formula, space group, functional, optical absorption per unit volume of a small spherical particle in water between 400 and 700 nm [μm²/μm³], optical absorption per unit volume of a small spherical particle in water between 700 and 1350 nm [μm²/μm³]
Sc3Ni2Cu, P4/mmm, r2SCAN, 23, 8.9
BaPtSi, "P2₁/c, monoclinic", r2SCAN, 21, 7.3
Mg₃PtIn, "Pmmn, orthorhombic", r2SCAN, 17, 3.9
Li₂AuTl, "F-43m, cubic", r2SCAN, 46, 2.7
ZrAuZn, "P6₃/mmc, hexagonal", r2SCAN, 15, 4.1
Sr₂Pd₁₂Cu₅, "R-3m, rhombohedral", r2SCAN, 18, 5.9
SrLaIn₄, "F-43m, cubic", r2SCAN, 14, 4.3
Ta₆MnIn, "Pm-3, cubic", r2SCAN, 14, 3.3
NbBi₂, "C2/m, monoclinic", r2SCAN+rVV10, 7.8, 2.6
Ti₂TaPt₅, "Ibam, orthorhombic", r2SCAN, 8.6, 4.1
Ti3RhIr2, Cmmm, r2SCAN, 9.1, 5.1
La₄As₃O₄, "Amm2, orthorhombic", r2SCAN, 5.5, 3.5
Sr₂AgGa₃, "Fmmm, orthorhombic", r2SCAN, 31, 5.4
Fe₅Co₂, "I4/mmm, tetragonal", r2SCAN, 14, 5.9
PdGeAs₄, "P2₁/c, monoclinic", r2SCAN, 10, 3.1
YNi₂Al₃, "Cmcm, orthorhombic", r2SCAN, 15, 6.4